Calculated properties

With r2SCAN, with faces that a learned potential relaxed and DFT didn't, we obtain for tetragonal CsLa<sub>2</sub>Ni<sub>4</sub>As<sub>4</sub>O<sub>2</sub> [I4/mmm] a formation energy of a 5 nm nanoparticle from MLIP-relaxed slabs (no DFT relaxation) of -1.309 eV atom⁻¹.
Calculations on orthorhombic La<sub>37</sub>Ga<sub>36</sub> intermetallic [Immm] with r2SCAN+rVV10, with faces that a learned potential relaxed and DFT didn't yield a formation energy of a 5 nm nanoparticle from MLIP-relaxed slabs (no DFT relaxation) of -0.451 eV atom⁻¹.